Computed values

According to r²SCAN+DMFT at 600 K with a fixed double counting, paramagnetic, Ga3Rh4Mn in Fd-3m (double counting: fixed, kelvin: 600) has a paramagnet's largest lasting local moment along one axis by DMFT of 3.97 μB and a largest instantaneous local moment along one axis by DMFT of 4.07 μB.